Computed values

Cr$_{2}$SbO$_{6}$ (P4$_{2}$/mnm) / DFT-r2SCAN / magnetic moment 0.56 μB per atom
ruthenium tetraoxide (C2/c), +1.6% uniaxial strain along [001], other dimensions held / r2SCAN+D3(BJ) / energy relative to the unstrained cell -0.010 meV/atom / uniaxial stress, positive in tension 0.447 GPa
Fe$_{5}$NiTe$_{6}$ (P-3m1) / DFT-r2SCAN / magnetic moment 1.03 μB per atom
ordered Ta$_{0.25}$Nb$_{0.75}$P (C2), -1% uniaxial strain along [100] / DFT-PBEsol / lattice constant a 4.645 Å / lattice constant b 11.35 Å / lattice constant c 4.689 Å / density 7.843 g/cm³ / mean distance to the nearest neighbour 2.505 Å / shortest distance from P to its first shell of neighbours 2.504 Å
Mg$_{5}$Cd$_{2}$O$_{7}$ (R-3m) / MACE-MPA-0 (machine-learned potential) / volume 10.7 Å³ per atom
CrCuSeTe (P3m1), +1.6% uniaxial strain along [0001] / DFT-r2SCAN / magnetic moment 0.75 μB per atom
ordered Ta$_{0.5}$Nb$_{0.5}$C (P-6m2), +1% uniaxial strain along [11-20] / DFT-PBEsol / density of states within about 0.2 eV of the Fermi level 0.438 states/eV per atom / mean Fermi velocity 6.062 10⁵ m/s / uniaxial stress, positive in tension -0.477 GPa
AuSi$_{2}$N$_{3}$ (Cmc2$_{1}$), -1.2% biaxial strain in the (100) plane / HSE06@PBE / calculated smallest direct gap 2.845 eV